Computed values

| Compound | Method | Remark | Thermochemical onset at 0 K [eV] |
|---|---|---|---|
| the gas-phase dissociative electron attachment e⁻ + RuCl(OH) → RuCl + OH⁻ | B2GP-PLYP-D3(BJ)//ωB97X-D3(BJ) | not checked against measurements | 2.04 |
| the gas-phase dissociative electron attachment e⁻ + ZrOCl → ZrCl + O⁻ | r2SCAN-D4//ωB97X-D3(BJ) | not checked against measurements; a ground state's spin is unsure | 6.34 |
| gas-phase dissociative electron attachment e⁻ + Se(NH2)(OiPr) → Se(OiPr) + NH2⁻ | ωB97M-V//ωB97X-D3(BJ) | not checked against measurements | 1.87 |
| the gas-phase dissociative electron attachment e⁻ + IrMeF2 → IrF2 + CH3⁻ | PBE0-D3(BJ)//ωB97X-D3(BJ) | not checked against measurements | 2.58 |
| gas-phase electron-impact dissociative ionization FeF + e⁻ → F⁺ + Fe + 2e⁻ | ωB97M-V//ωB97X-D3(BJ) | not checked against measurements; a ground state's spin is unsure | 21.92 |
| the gas-phase dissociative ionization e⁻ + MgH(NMe2) → Mg(NMe2) + H⁺ + 2 e⁻ | PBE0-D3(BJ)//ωB97X-D3(BJ) | not checked against measurements | 16.41 |
| CH2Cl⁺ + H + 2e⁻ channel in electron ionization of gaseous CH3Cl | ωB97M-V//ωB97X-D3(BJ) | - | 12.86 |
| gas-phase DI process e⁻ + CoF(OH) → 2e⁻ + CoF⁺ + OH | ωB97M-V//ωB97X-D3(BJ) | not checked against measurements | 12.92 |
| the gas-phase dissociative electron attachment e⁻ + SO(OH) → SO⁻ + OH | CCSD(T)//ωB97X-D3(BJ) | not checked against measurements | 1.75 |
| the gas-phase dissociative electron attachment e⁻ + IrCp(C2H4)2 → Ir(C2H4)2⁻ + Cp | B2GP-PLYP-D3(BJ)//ωB97X-D3(BJ) | not checked against measurements | 3.09 |
| gas-phase dissociative ionization e⁻ + B(OiPr)2 → B(OiPr)⁺ + OiPr + 2 e⁻ | PBE0-D3(BJ)//ωB97X-D3(BJ) | not checked against measurements | 12.20 |
| reaction PCl4(g) + e⁻ → PCl3⁻(g) + Cl(g) | ωB97M-V//ωB97X-D3(BJ) | not checked against measurements | -0.34 |
| reaction TiCl3(NH2)(g) + e⁻ → TiCl2(NH2)⁻(g) + Cl(g) | B2GP-PLYP-D3(BJ)//ωB97X-D3(BJ) | not checked against measurements | 2.96 |
| electron-impact ion-pair formation from gas-phase SnCl2(CO) giving SnCl(CO)⁺ and Cl⁻ | r2SCAN-D4//ωB97X-D3(BJ) | not checked against measurements | 7.30 |
| gas-phase dissociative ionization e⁻ + SiMe3I → SiMe3⁺ + I + 2 e⁻ | CCSD(T)//ωB97X-D3(BJ) | not checked against measurements | 9.73 |
| gas-phase dissociative electron attachment e⁻ + WO2(OMe)2 → WO2(OMe) + OCH3⁻ | PBE0-D3(BJ)//ωB97X-D3(BJ) | not checked against measurements | 3.11 |